First-principles data

zinc-blende GaP in F-43m, Se on P's site, charge +1, atom: P with 4 Ga at 2.34 to 2.37 Å, 3.9 Å from the defect; r²SCAN; Bader charge of P (ground state): -0.79 e; change in the Bader charge of P (from the perfect crystal): 0.01 e
aqueous reaction of water with the SiO2 model cluster Si(OSiH3)(OH)2-OH that breaks the Si–O bond, in neat water with 3 additional explicit waters, associative route; PBE0-D3(BJ)/SMD//B3LYP-D4 (remark: this method missed its lab check); Gibbs energy of the reactant complex relative to the separated reactants (25 °C): 5.6 kJ/mol; Gibbs energy of the first transition state relative to the separated reactants (Si-O forms, 25 °C): 56.8 kJ/mol; Gibbs energy of the first intermediate relative to the separated reactants (adduct, 25 °C): 55.1 kJ/mol; Gibbs energy of the second intermediate relative to the separated reactants (adduct, 25 °C): 79.2 kJ/mol; Gibbs energy of the third intermediate relative to the separated reactants (adduct, 25 °C): 53.9 kJ/mol; Gibbs energy of the fourth transition state relative to the separated reactants (Si-O breaks, 25 °C): 58.6 kJ/mol
Ru in P63/mmc, No. 194, ordered alloy formed by replacing 1 out of every 16 Ru atoms with Os, Ru15Os (P-6m2), uncharged cell, stretched in the [0001] direction with all other strains free to relax; r²SCAN; distance between the Ru-Ru neighbours that the load stretches most (at 10% tensile strain): 2.859 Å; distance between the Ru-Ru neighbours that the load stretches most (at 10.4% tensile strain): 2.895 Å; distance between the Ru-Ru neighbours that the load stretches most (at 10.9% tensile strain): 2.935 Å; distance between the Ru-Ru neighbours that the load stretches most (at 12.5% tensile strain): 3.025 Å; distance between the Ru-Ru neighbours that the load stretches most (at 15% tensile strain): 3.131 Å
GaN(10-10) surface with one NH2 on every surface Ga atom and one H on every surface N atom, etch step *Ga + *NH2 + HF(g) + NH3(g) → *Ga-F + NH3(g) + NH3(g) (HF turning NH2 into NH3, with NH3 as the proton's relay), in-plane cell area of 0.99 nm²; r2SCAN+rVV10 (remark: not checked against measurements; a barrierless path may exist; a higher saddle may lie on the way; the saddle covers only a later part of the step); activation barrier (from an intermediate): 0.39 eV; transition-state energy (relative to the separated reactants): -1.20 eV; overall barrier (largest rise from any state to a later one, desorption included): 0.66 eV
hydroxylated β-Ga2O3(010) with 5.8 terminal and 5.8 bridging OH/nm², reaction O-GaCl2* + H2O → O-GaCl(OH)* + HCl (co-reactant's ligand exchange; following O-H* + GaCl3 → O-GaCl2* + HCl; the grafted Ga is bonded to one O and two OH of the surface), surface supercell of 1.37 nm²; ωB97M-V//r2SCAN+rVV10 (remark: r2SCAN+rVV10 missed its lab check on barriers; the barrier may be largely the molecule's release from another site; the saddle may be that of another motion); activation barrier (from the adsorbed state): 1.41 eV; transition-state energy (relative to the separated reactants): 0.48 eV; reverse barrier (from the adsorbed products): 0.63 eV
4-atom indium cluster supported on bare β-Mo2N(001), adsorbed without reacting with the surface; r2SCAN+rVV10 (remark: this method missed its lab check; the slab's magnetism may be an artefact); energy of the heaped or upright form less the flat-lying form: 0.72 eV
first transition state for Y–O bond cleavage in YF2(H2O)-OY(OH)2(H2O) (Y2O3 cluster model) by H3PO4 in water, 3 further explicit waters, etchant at 1 mol/L, a path on which the metal first binds the new group; at this point: Y-O forms; ωB97M-V/SMD//B3LYP-D4; Y-O Wiberg bond order (bond to the leaving group): 0.50; intrinsic atomic orbital charge on the central Y: 1.58 e; intrinsic atomic orbital charge on the leaving O: -0.82 e; Y-O Wiberg bond order (forming bond): 0.07
α-cristobalite SiO2(101) with 4.9 F per nm², etch step (*O)SiF3 + HF(g) + NH3(g) → *OH + NH3(g) + SiF4(g) (HF breaking the last Si-O back bond, with NH3 as the proton's relay; once the site has reacted with 2 HF), 1.63 nm² cell; transition-state theory on HSE06-D3(BJ)//r2SCAN+rVV10 (remark: r2SCAN+rVV10 missed its lab check on barriers; a barrierless path may exist; a higher saddle may lie on the way; the products lie above the transition state; the saddle covers only a later part of the step); log10 of the rate constant of crossing the barrier in s⁻¹ (from the start of the path, 25 °C): 5.5; log10 of the rate constant of crossing the barrier in s⁻¹ (from the start of the path, 250 °C): 8.7; log10 of the rate constant of crossing the barrier in s⁻¹ (from the start of the path, 600 °C): 10.4
the gas-phase silylation TaF5 + Si2H6 → Ta(SiH3)F4 + SiH3F; ωB97M-V//ωB97X-D3(BJ) (remark: not checked against measurements); Gibbs energy of reaction at 400 °C and 1 bar: 36.5 kJ/mol
a 6-atom Fe cluster on Ag(111), lowest heaped or upright form; r2SCAN+rVV10; shortest Fe-Fe distance within the cluster: 2.23 Å; shortest distance to a surface Ag atom: 2.62 Å; net Bader charge on the cluster: 0.96 e; net Hirshfeld spin moment on the cluster: 19.0 μB; adhesion energy against the free cluster frozen in this shape (positive if bound): 7.28 eV
amorphous InGaZnO_x (In/Ga/Zn molar ratio 1/4/1), In atom (neighbours O at 2.01, 2.05, 2.09, 2.18 and 2.37 Å; nearest metal Ga at 3.20 Å; 2.63 Å from the defect) at interstitial H (charge +1; as a hydroxyl; nearest metals Ga at 2.4 Å, Zn at 2.5 Å, In at 2.6 Å, In at 2.8 Å and Zn at 3.4 Å); r²SCAN (remark: such values missed their lab check, which had only other elements; a learned potential made the glass; the sign means little, as η is near 1); quadrupole coupling C_Q of ¹¹⁵In: -200 MHz; field-gradient asymmetry η: 0.96
Si–Si oxidation by HO2⁻(aq) in silicon modeled as the Si(SiH3)(OH)2-SiH3 cluster, extra explicit H2O: 4, etchant: 1 mol/L, reaction type: multistep oxidation; B3LYP-D4/C-PCM (remark: this method missed its lab check); Gibbs energy rise at 25 °C (between the two points that set ωB97M-V's barrier): 48.7 kJ/mol
6-cation-layer free-standing (0001) slab of hexagonal wurtzite ZnO (P63mc), 2×2 periodicity, ion pairs adsorbed at 3 per 36 Å², OH⁻ on the positive side and H⁺ on the negative side; LDA on r2SCAN+rVV10 geometries (remark: not checked against measurements; unsure, as the film's gap is nearly or fully closed in r2SCAN+rVV10; sensitive to the arrangement of H); vacuum level at the polarization's positive face minus that at its negative face: 1.91 eV
Se-doped Si (Fd-3m, 3.9×10²⁰ cm⁻³, 0.781 at.% substitutional Se), neutral dopants in a periodic supercell, undoped r2SCAN lattice parameters; r²SCAN (remark: not checked against measurements); calculated change in the band gap from the dopants' lattice strain alone: 0.002 eV
amorphous InGaZnO_x (In/Ga/Zn molar ratio 3/2/1), In atom (bonded to 5 O; 3.95 Å from the defect) at an O vacancy holding one H (charge -1; as H on metal; the missing O was bonded to 2 In, 1 Ga and 1 Zn; nearest metals Ga at 2.1 Å, In at 2.1 Å, Zn at 2.5 Å, In at 2.5 Å and In at 3.6 Å); r²SCAN (remark: such values missed their lab check, which had only other elements; a learned potential made the glass; metals trap two of the electrons, and in HSE06 such forms are almost never as stable as charge +1; includes a lasting rearrangement of the glass); quadrupole coupling C_Q of ¹¹⁵In: 246 MHz; field-gradient asymmetry η: 0.87
AlN, Ti_Al, total spin moment of 1 μB in the 0 charge state and 2 μB in the -1 charge state; HSE (remark: such values missed their lab check); emission width at 0 K (hole capture at charge -1): 0.57 eV
3C-SiC in F-43m, No. 216, Cu_Si, total spin moment of 2 μB in the +1 charge state and 3 μB in the 0 charge state; r²SCAN (remark: the spin is unsure; such values missed their lab check); relaxation energy (charge +1, from the geometry of charge 0): 0.13 eV; Huang Rhys factor (charge +1, from the geometry of charge 0): 1.7; effective phonon energy (charge +1, along the +1/0 configuration coordinate): 47 meV; relaxation energy (charge 0, from the geometry of charge +1): 0.14 eV; Huang Rhys factor (charge 0, from the geometry of charge +1): 1.8; effective phonon energy (charge 0, along the +1/0 configuration coordinate): 54 meV
wet chemical oxidation of the Si-Si bond of Si(OH)3-Si(SiH3)3 (Si cluster model) with aqueous H2O2, extra explicit H2O: 3, etchant: 1 mol/L, reaction type: multistep oxidation; ωB97M-V/C-PCM//B3LYP-D4 (remark: this method missed its lab check; the change with temperature is unreliable); log10 of the Eyring rate per bond in s⁻¹ (80 °C, 1 mol/L of etchant): -3.7
amorphous InGaZnO_x (In/Ga/Zn molar ratio 2/3/1), Zn atom (bonded to 4 O at 1.87 to 2.11 Å), melt-quench model no. 4, without defects; HSE06 on r2SCAN geometries (remark: such values missed their lab check; a learned potential made the glass); quadrupole coupling C_Q of ⁶⁷Zn: 29.5 MHz
m-HfO2, Ti_Hf-v_O complex, O site with Hf coordination number 3 and average bond distance 2.08 Å, supercell moment 0 μB for charge +2, 1 μB for charge +1; HISS (remark: such values missed their lab check); emission width at 0 K (electron capture at charge +2): 0.61 eV
the transition state of the gas-phase protolysis Ta(CH3O)2I3 + CH3OH → Ta(CH3O)3I2 + HI, singlet path; ωB97X-D3(BJ); H-I distance (forming bond): 2.04 Å; H-I Mayer bond order (forming bond): 0.47
Fe on Si's site near the interface of pseudomorphic Si0.75Ge0.25 on Si(001), 2.1 Å from the interface 1 plane, in Si0.75Ge0.25, coordinated to 4 Si; HSE (remark: one site in one model); net spin moment (charge state -2): 4 μB; length of the Fe atom's shortest bond, to Si (charge state -2): 2.364 Å; intrinsic atomic orbital (IAO) charge of the Fe atom (charge state -2): 0.90 e; largest Hirshfeld spin of one atom, on Fe (charge state -2): 3.34 μB
S-doped AlN (P63mc, 1.39% of N sites substituted, 6.7×10²⁰ cm⁻³), q = 0 dopants in a periodic supercell, undoped-host r2SCAN lattice parameters, site symmetry Cs, scalar-relativistic; TASK on r2SCAN geometries (remark: not checked against measurements); shift on doping of the lowest level into which the conduction band edge splits (majority spin): -1.558 eV; spectral weight of the lowest level into which the conduction band edge splits (majority spin): 8 %; shift on doping of the second-lowest level into which the conduction band edge splits (majority spin): 0.078 eV; spectral weight of the second-lowest level into which the conduction band edge splits (majority spin): 87 %
1T-HfS2, Pt_i; r2SCAN+rVV10 with HSE06 band edges (remark: a lower state may be missing); zero phonon line (electron capture at charge +2): 1.04 eV; relaxation energy (electron capture at charge +2): 0.34 eV; mean phonon energy (electron capture at charge +2): 30 meV; lower bound on the Huang Rhys factor (electron capture at charge +2): 11.6; classical barrier to nonradiative capture (electron capture at charge +2): 0.35 eV; emission width at 300 K (electron capture at charge +2): 0.33 eV
Si-doped BAs (F-43m, 5.7×10²⁰ cm⁻³, 1.56% of B sites substituted), neutral dopants in a periodic supercell, undoped r2SCAN lattice parameters, without SOC; TASK on r2SCAN geometries (remark: not checked against measurements); number of free electrons per dopant: 1
P_Si near the nitrided SiO2/4H-SiC(11-20) interface, interface 1, 2.2 Å inside the 4H-SiC; TASK (remark: one site in one model; shallow levels aren't counted); stable charge across the gap of 4H-SiC: 1 e
bixbyite In2O3 in Ia-3, Rh on In's site, charge +2, spin 1, on the In site with 6 O at a mean 2.18 Å, about Ci symmetry, nucleus: In with 6 O at 2.10 to 2.39 Å, 3.37 Å from the atom with the most spin, mean of 2 alike; r2SCAN on HSE06 geometries; quadrupole coupling eQVzz/h of ¹¹⁵In: -155 MHz; net spin on the atom (in its Voronoi cell): 0.007 electrons
individual Cl atom on an unsupported graphene layer without defects; r2SCAN+rVV10 (remark: bonds of the sheet break open; the atom probably desorbs more easily than it passes); zero-point correction to the barrier to pass through the sheet from where it lands: 0.04 eV
OH-terminated a-InGaZnO4, reconstructed, then dosed with HCl at 3.4 nm⁻², recoil ejection of Cl from the surface, single recoil event of 5.656 eV, outermost Cl knocked outward at 0° to the surface normal, 1 Cl-Zn bond to the substrate, 1.16 nm² supercell at 0 K; r2SCAN molecular dynamics (remark: the fragment may still share charge with the slab where its flight was stopped; a learned potential made the glass); rise of the Cl (at 10.3 fs): 0.56 Å; rise of the Cl (at 19.3 fs): 1.02 Å; rise of the Cl (at 29.8 fs): 1.51 Å; rise of the Cl (at 41.8 fs): 2.00 Å; rise of the Cl (at 56.8 fs): 2.54 Å; rise of the Cl (at 71.8 fs): 3.01 Å
amorphous In-Zn oxide (In:Zn = 5:1), In atom (bonded to 6 O at 2.15 to 2.39 Å), defect-free, quenched sample 3; r²SCAN (remark: such values missed their lab check, which had only other elements; a learned potential made the glass); quadrupole coupling C_Q of ¹¹⁵In: 146 MHz; field-gradient asymmetry η: 0.20
β-Si3N4(0001) surface terminated with 6.0 NH2 and 6.0 NH per nm², loss peak (mostly the N-H stretch of hydrogen-bonded NH2 bonded to Si; the lower in wavenumber of 2 such) in the infrared difference spectrum (after less before, reacting groups only, field normal to the surface, 20 cm-1 line width) of the step N-H* + N-Hf(NH2)3* → (N)2Hf(NH2)2* + NH3 (earlier: HfCl4 binds at N-H and loses Cl as HCl, then NH3 replaces the grafted group's Cl with NH2, releasing HCl (three times)), simulation cell of 1.5 nm²; r2SCAN+rVV10 (remark: such values missed their lab check in r2SCAN+rVV10; the product may have lower forms); harmonic wavenumber: 3229 cm-1
Si, Te_Si-C_i complex, minimum-energy configuration at every charge state; HSE; lowest principal value of the elastic dipole (positive if it expands the crystal) (charge +2, Fermi level at the valence band top): 3.4 eV; middle principal value of the elastic dipole (positive if it expands the crystal) (charge +2, Fermi level at the valence band top): 10.8 eV; highest principal value of the elastic dipole (positive if it expands the crystal) (charge +2, Fermi level at the valence band top): 20.4 eV